LDA run on CaBi2S3O in Cm finished: formation energy = -1.11 eV/atom
LDA run on ordered Mg0.25Hg0.75O in Pmmm, #47 (remark: doubtful: it includes the strain energy of another functional's geometry) finished: formation energy = -1.18 eV/atom
LDA run on NaMg4SbBi2 in P4/mmm, #123 finished: formation energy = -0.31 eV/atom
SevenNet-l3i5 (machine-learned potential) run on ordered CdSnS1.5Se0.5 in Cm, #8 finished: formation energy = -0.47 eV/atom
RPA@r²SCAN run on RhIr2Mg3 in P4/mmm, #123 finished: formation energy = -0.31 eV/atom
r²SCAN run on AuSbO4 in C2/c finished: formation energy = -0.80 eV/atom
r²SCAN run on Ca2SF2 in P-3m1, #164 finished: formation energy = -3.51 eV/atom
HSE06 run on ordered In0.75Ga0.25 in Pm-3m, #221 (remark: doubtful: it includes the strain energy of another functional's geometry) finished: formation energy = 0.05 eV/atom
r²SCAN run on NaRhTe2 in R-3m, #166 finished: formation energy = -0.67 eV/atom
HSE06 run on Lu2ScInO in P4/mmm, #123 finished: formation energy = -1.40 eV/atom
HSE06 run on NbMoAg2Al4 in P-4m2 finished: formation energy = -0.07 eV/atom
r²SCAN+SOC run on MoTi3C4 in I4/mmm, #139 finished: formation energy = -0.84 eV/atom
HSE06 run on SbPSe in Immm, #71 finished: formation energy = 0.27 eV/atom
r²SCAN+SOC run on CaAgAl6 in P4/mmm, #123 finished: formation energy = -0.15 eV/atom
r²SCAN+D3(BJ) run on ordered TiRhAs0.5P0.5 in P-4m2, #115 finished: formation energy = -1.07 eV/atom
MACE-MPA-0 (machine-learned potential) run on PNS in I212121, #24 finished: formation energy = -0.11 eV/atom
GGA-PBEsol run on ScTeH in P-6m2, #187 finished: formation energy = -1.03 eV/atom
TM run on Ti5Fe in P4/mmm, #123 finished: formation energy = -0.09 eV/atom
SCAN+rVV10 run on ordered In0.5Al0.5Se in I4/mcm, #140 finished: formation energy = -0.81 eV/atom
HSE06 run on MoSiC2 in P63mc, #186 (remark: doubtful: it includes the strain energy of another functional's geometry) finished: formation energy = 0.34 eV/atom
vdW-DF-cx run on CoPdNi2N in P4/mmm, #123 (remark: not the ground state; doubtful: it includes the strain energy of another functional's geometry) finished: formation energy = -0.12 eV/atom
WC run on In2Ga4PAs5 in P3m1, #156 finished: formation energy = -0.26 eV/atom
LDA run on Ga4N3P in Cm, #8 finished: formation energy = -0.49 eV/atom
SevenNet-0 (machine-learned potential) run on cubic YOH in F-43m finished: formation energy = -2.28 eV/atom